Calculated properties

With optB88-vdW//r2SCAN+rVV10, we obtain for the reaction [C11H19O2]* + Ru(tmm)(CO)3 → [C11H19O2]Ru(tmm)(CO)2* + CO (Ru(tmm)(CO)3 = tricarbonyl(trimethylenemethane)ruthenium) at a full inhibitor layer of 2,2,6,6-tetramethyl-3,5-heptanedione (enol) (bound by Hthd + NH2* → C11H19O2* + NH3; 1.7 per nm²) on NH2/NH-terminated amorphous Si3N4 (4.3 NH2/nm², 4.3 NH/nm²) (1.16 nm² of surface per supercell) (remark: not checked against measurements; an unconfirmed saddle; its edge-sharing tetrahedra may be unusually reactive; one patch of a glass that a learned potential made; the slab has a lower form) a transition-state energy (relative to the separated reactants) of 1.85 eV and an activation barrier (from the adsorbed state) of 2.53 eV.
Calculations on tetrakis(dimethylamido)molybdenum adsorbed on a full inhibitor layer of acetylacetone (enol) (bound by Hacac → C5H7O2* + ½ H2; 3.3 per nm²), less one molecule per cell, on pristine Mo(110) (1.54 nm² of surface per supercell) with transition-state theory on rev-vdW-DF2//r2SCAN+rVV10 (remark: not checked against measurements; with estimated vibrations) yield a Arrhenius activation energy of molecular desorption (250 °C) of 0.72 eV, a log10 of the rate constant of molecular desorption in s⁻¹ (150 °C) of 10.1, a log10 of the rate constant of molecular desorption in s⁻¹ (250 °C) of 11.8 and a log10 of the rate constant of molecular desorption in s⁻¹ (350 °C) of 12.8.
Calculations on the etch step (*Ge)(*GeH)2GeH + HF(g) + NH3(g) → (*Ge)(*GeH)2GeF + H2(g) + NH3(g) (HF replacing H, with NH3 as the proton's relay) on Ge(110) with a single hydrogen atom chemisorbed on each first-layer germanium atom (simulation box with 1.36 nm² in-plane area) with transition-state theory on RPBE//r2SCAN+rVV10 (remark: r2SCAN+rVV10 missed its lab check on barriers) yield a log10 of the rate constant of crossing the barrier in s⁻¹ (from the adsorbed state, 25 °C) of -14.3, a log10 of the rate constant of crossing the barrier in s⁻¹ (from the adsorbed state, 250 °C) of -3.2 and a log10 of the rate constant of crossing the barrier in s⁻¹ (from the adsorbed state, 600 °C) of 2.7.
With PBE0-D3(BJ)//ωB97X-D3(BJ), we obtain for the gas-phase DI channel e⁻ + RuH2(CO) → 2e⁻ + RuH(CO)⁺ + H (remark: not checked against measurements) a thermochemical threshold energy at 0 K of 10.80 eV.
Calculations on the reaction AlH2(Cp)* → AlH(Cp)* + H* on Al-terminated γ-TiAl(110) with optB88-vdW//rev-vdW-DF2 (remark: this method puts whole depositions too far uphill; a bond is so stretched that an adsorbate may be little more than its pieces) yield a reaction energy (each species adsorbed separately) of -0.29 eV.
With LAK on r2SCAN geometries, we obtain for an O atom (bonded to 2 In and 1 Ga; to 3 In and 1 Ga without the defect; 3.13 Å from the defect) at an O vacancy (charge 0; the missing O was bonded to 1 In and 2 Ga; nearest metals Ga at 1.4 Å, Ga at 1.6 Å, In at 2.6 Å, In at 3.8 Å and In at 3.9 Å) in amorphous InGaO_x (In/Ga = 1/1) (remark: such values missed their lab check; a learned potential made the glass) a quadrupole coupling C_Q of ¹⁷O of -2.47 MHz.
With transition-state theory on RPBE//r2SCAN+rVV10, we obtain for the etch step *IrF3 + *F → IrF4(g) (the Ir is an adatom, and takes F from the terrace) on Ir(111) whose terrace holds 1.0 F atoms per nm² (periodic surface cell, 1.02 nm² in area) (remark: not checked against measurements; a higher saddle may lie on the way; a structure isn't fully relaxed; the products lie above the transition state) a log10 of the rate constant of crossing the barrier in s⁻¹ (25 °C) of -1.7, a log10 of the rate constant of crossing the barrier in s⁻¹ (250 °C) of 4.4 and a log10 of the rate constant of crossing the barrier in s⁻¹ (600 °C) of 7.6.
Calculations on the gas-phase reaction RuO4 + Si(OH)2(OSiH3)2 → RuO3(OSi(OH)(OSiH3)2)(OH) (second reactant: a molecular model of a geminal silanol; surface modeled: silica) with ωB97X-D3(BJ) yield an activation entropy at 298 K and 1 bar (from separated reactants, singlet path) of -164.1 J/(mol K) and a zero-point contribution to the activation enthalpy (from separated reactants, singlet path) of -5.3 kJ/mol.
Calculations on an H atom (of a hydroxyl; nearest O at 1.000 and 1.69 Å; its O has Ga at 1.93 Å (which has 4 O), In at 2.13 Å (5 O)) at interstitial H (charge -1; as a hydroxyl; nearest metals Ga at 2.4 Å, In at 2.5 Å, Zn at 2.7 Å, In at 2.9 Å and In at 3.0 Å) in low-density amorphous InGaZnO4 (4.75 g/cm³) with HSE06 on r2SCAN geometries (remark: such values missed their lab check, which had only other elements; a learned potential made the glass; metals trap two of the electrons, and in HSE06 such forms are almost never as stable as charge +1) yield a quadrupole coupling C_Q of ²H of 0.196 MHz and a field-gradient asymmetry η of 0.06.
Calculations on the ligand transfer F* + Ga(NMe2)3 → NMe2* + GaF(NMe2)2, which hands NMe2 to a top Hf atom (originally bonded to 5 F and 3 O) on fluorinated monoclinic HfO2(-111), with 18.3 F per nm² (1.31 nm² cell) with rev-vdW-DF2//r2SCAN+rVV10 (remark: not checked against measurements; the starting site has a lower form; the surface is metastable, as it has a lower form) yield an adsorption energy before reaction (negative if bound) of -0.86 eV, a reaction energy (from the separated reactants to the separated products) of 0.44 eV, a reaction energy (from the separated reactants to the adsorbed products, before desorption) of -1.11 eV, a desorption energy of the gaseous product of 1.55 eV and a reaction energy (from the separated reactants to the separated products, in the surface's lowest form found) of 0.26 eV.
With PBEsol on r2SCAN geometries, we obtain for the coherent twin boundary on (111) in GaAs in F-43m (a rotation twin, under 2% compressive biaxial strain in the plane) (remark: not checked against measurements) a fault energy of 15.4 mJ/m².
With ωB97X-D3(BJ), we obtain for gaseous SiHF⁻ (doublet, anion of: fluorosilylene) a Hirshfeld charge on the Si atom of -0.49 e, a Hirshfeld charge on the H atom of -0.19 e, a Hirshfeld charge on the F atom of -0.32 e, a Hirshfeld spin population on the Si atom of 0.90, a Hirshfeld spin population on the H atom of 0.04 and a Hirshfeld spin population on the F atom of 0.06.
Calculations on an In atom (bonded to 6 O; 3.25 Å from the defect) at interstitial H (charge -1; as H on metal; nearest metals In at 1.8 Å, Zn at 2.0 Å, In at 2.8 Å, In at 2.9 Å and Ga at 2.9 Å) in amorphous oxide with a metal composition of In:Ga:Zn = 2:1:1 with r²SCAN (remark: such values missed their lab check, which had only other elements; a learned potential made the glass; usually not the lowest form at this charge) yield a quadrupole coupling C_Q of ¹¹⁵In of 105 MHz and a field-gradient asymmetry η of 0.54.
Calculations on a surface Al atom (bonded to 3 O, and to N of the adsorbate; 0.3 Å above the adsorbate-free surface's top heavy atom) beside the adsorbed product of the step SiMe2(NMe2)2 → SiMe2(NMe2)* + NMe2* on clean α-Al2O3(0001) (adsorbate coverage of 0.73 per nm²) with HSE06 ΔSCF on r2SCAN+rVV10 geometries (remark: its lab check passed, but had no case like this; its calibration, in a metal, may not carry over; the product may have lower forms) yield a core-level Al 2p3/2 binding energy (from the vacuum level of the adsorbate-free surface, calibrated to one measured line) of 78.13 eV.
With r²SCAN, we obtain for P-3m1 Pt2Al3(01-12) with one adsorbed Cl atom per cell (in-plane cell area 151 Å²) a mean Al-Cl bond length between added atoms and the substrate of 2.32 Å.
Calculations on the etch step (*CH2)SiF2(CH3) + HF(g) + NH3(g) → *CH3 + NH3(g) + SiF3(CH3)(g) (HF breaking the last Si-C back bond, with NH3 as the proton's relay) on α-cristobalite SiO2(101) with 4.9 single silanols per nm² (1.63 nm² cell) with RPBE//r2SCAN+rVV10 (remark: r2SCAN+rVV10 missed its lab check on barriers; a higher saddle may lie on the way; a lower adsorbed state, with the proton already passed, may exist; the saddle covers only a later part of the step) yield an activation barrier (from the adsorbed state) of 1.88 eV.
With scalar-relativistic LDA, we obtain for an isolated pair of neutral Cl and Ar atoms (lowest electronic state found, relative to the separate atoms) (remark: not checked against measurements) an interaction energy (2.8 Å apart) of -0.209 eV and an interaction energy (3 Å apart) of -0.169 eV.
With r2SCAN+rVV10, we obtain for the etch step (*Ge)Ge(OH)3 + H2O(g) + H2O(g) → *GeH + Ge(OH)4(g) + H2O(g) (H2O breaking the last Ge-Ge back bond, with a second H2O as the proton's relay; once the site has reacted with 2 H2O) on Si0.5Ge0.5(100)-(2×1), with one H on each dimer atom (1.22 nm² cell) (remark: one random arrangement of the alloy) a zero-point correction to the activation barrier (from the adsorbed state) of -0.03 eV, a zero-point correction to the transition-state energy (relative to the separated reactants) of 0.18 eV, a zero-point correction to the co-adsorption energy of both molecules before reaction of 0.21 eV and a zero-point correction to the reaction energy (from the separated reactants to the separated products) of -0.03 eV.
With ωB97X-D3(BJ), we obtain for the product complex of the gas-phase ligand exchange Mo(CH2CHCH2)Cp(CO)2 + BH3 → MoHCp(CO)2 + BH2CH2CHCH2 (singlet spin state) an entropy at 298 K and 1 bar relative to the separated reactants of -130.8 J/(mol K), a Mo-B distance (additional bond between the two reactants) of 2.31 Å, a Mo-B Mayer bond order (additional bond between the two reactants) of 0.42, a Mo-H distance (additional bond between the two reactants) of 1.80 Å, a Mo-H Mayer bond order (additional bond between the two reactants) of 0.40 and a total Hirshfeld charge on the first reactant's atoms of 0.18 e.
With r2SCAN-D4//ωB97X-D3(BJ), we obtain for the vapor-phase ligand metathesis of TiCl4 with BH3 giving TiHCl3 and BH2Cl (remark: not checked against measurements) a reaction enthalpy at 298 K of 83.5 kJ/mol.
With rev-vdW-DF2, we obtain for P-for-Se substitution in a suspended 2H Janus WSSe monolayer a most stable charge with Fermi level in mid gap of -1 e.
Calculations on the point defect N_O in rutile SnO2 in P42/mnm, no. 136 (charge-state-specific ground-state geometry) with r²SCAN (remark: the supercell may bias an open shell's anisotropy; not checked against measurements) yield a slope of the formation energy with tensile biaxial strain in the (001) plane (charge 0) of -47 meV/% and a slope of the formation energy with tensile strain under uniaxial stress along [100] (charge 0) of -9 meV/%.
Calculations on the reaction Al(OCH3)* + 2 F* → Al vacancy + AlF2(OCH3)(g) at a top Al atom (originally bonded to 4 F and 2 O) on amorphous AlOF (in a rebuilt form of the surface, 1.39 nm² cell) with HSE06-D3(BJ)//r2SCAN+rVV10 (remark: not checked against measurements; one site of one small amorphous model) yield a desorption energy of the etch product of 5.71 eV.
Calculations on the point defect W_i in alpha-GaN (total spin moment of 0 μB in the +6 charge state and 1 μB in the +5 charge state, with a metastable structure in the +5 charge state) with HISS (remark: the same atoms are lower as another defect; an unsure charge correction; such values missed their lab check) yield a vertical emission energy if radiative (electron capture at charge +6) of 2.70 eV and a vertical photoionization energy (hole release from charge +6) of 1.36 eV.